First-principles data

Cl at a vacancy trap on the N sublattice of TiAlN2 in I41/amd was studied in r2SCAN (remark: not checked against measurements; the small cell strains the interstitial, raising its energy), where its log₁₀(N_vac/N_host) for a trapped Cl fraction of 0.5 at T = 100 °C equals -86.6, its log₁₀(N_vac/N_host) for a trapped Cl fraction of 0.5 at T = 400 °C equals -47.9 and its log₁₀(N_vac/N_host) for a trapped Cl fraction of 0.5 at T = 800 °C equals -29.9.